Computed values

LAK run on HfGeSi (F222) (remark: doubtful: it includes the strain energy of another functional's geometry) finished: formation energy = -0.31 eV/atom
PET-MAD-S 1.6 (machine-learned potential) run on Ag5CuInSn (Pmm2), 1 + 1 superlattice finished: GH = 24.01 GPa, Young's modulus E in the Hill approximation = 65.67 GPa, maximum zone-centre vibrational frequency of the computational cell = 164.4 cm⁻¹
DFT (LDA) run on NbSiC2 (P63mc) (remark: doubtful: it includes the strain energy of another functional's geometry) finished: formation energy = 0.14 eV/atom
DFT (r2SCAN) run on MAX-phase Ti2AlN finished: ρ = 4.335 g/cm3, mean nearest-neighbor separation = 2.266 angstrom, lattice constant a = 2.981 angstrom, lattice constant c = 13.62 angstrom, average distance between Al and its 12 nearest neighbours = 2.900 angstrom; vs lab value: density 4.31 g/cm³ (hexagonal H phase, 298 K, calculated from lattice parameters), a = 2.994 Å (hexagonal H phase)
DFT-PBEsol run on TaTiRu2Rh2Co2 (Pmmm), 2 + 2 superlattice finished: V/N = 13.1 Å³ per atom
PBE+D3(BJ) run on InSbTe3, two-dimensional (2D) nanosheet, two layers, turned 180°, Te over Sb (remark: doubtful) finished: ionisation energy = 4.51 eV
DFT (LDA) run on SbGaSe2S, two-dimensional (2D) nanosheet, two layers, turned 180°, Se over S (remark: doubtful) finished: ionisation energy = 5.35 eV
DFT-PBEsol run on KNaH2O2 (Pm) finished: ρ = 2.021 g/cm3, mean nearest-neighbor separation = 1.461 angstrom, lattice constant a = 3.877 angstrom, unit-cell parameter b = 3.833 angstrom, lattice constant c = 5.528 angstrom, cell angle beta (conventional cell) = 106.0 degrees
DFT (r2SCAN) run on InBSb2 (P-4m2) finished: lattice constant a = 4.095 angstrom, lattice constant c = 6.191 angstrom, ρ = 5.903 g/cm3, mean nearest-neighbor separation = 2.486 angstrom, average distance between In and its 4 nearest neighbours = 2.763 angstrom
r²SCAN+rVV10 run on ZrSSe, two-dimensional (2D) nanosheet, two layers, turned 180°, S over S (remark: doubtful) finished: conduction band minimum below the vacuum level = 5.25 eV
PBE0@PBE run on HfSSe, two-dimensional (2D) nanosheet, two layers, turned 180°, S over S finished: ionisation energy = 6.53 eV
PBE+D3(BJ) run on ZrTiCl8 (P2), 1 + 1 superlattice finished: average distance between Ti and its 6 nearest neighbours = 2.381 angstrom, average distance between Zr and its 6 nearest neighbours = 2.491 angstrom